[SCAN+rVV10] CSi3 [P-6m2], +0.75% equibiaxial strain in (0001): density of states within about 0.2 eV of the Fermi level = 0.120 states/eV per atom, energy relative to the unstrained cell = 1.327 meV/atom, mean in-plane stress, positive in tension = 2.051 GPa